| crystal | case | theory | remark | aluminum-27 nuclear quadrupole coupling eQV_zz/h [MHz] | η_EFG |
|---|---|---|---|---|---|
| α-aluminum(III) oxide | iron substituting for aluminum, charge 0, spin 5/2, about C3 symmetry, nucleus: Al with 6 O at 1.85 to 1.98 Å, 3.47 Å from the atom with the most spin, mean of 3 alike | HSE | the sign means little, as η is near 1 | 2.27 | 0.96 |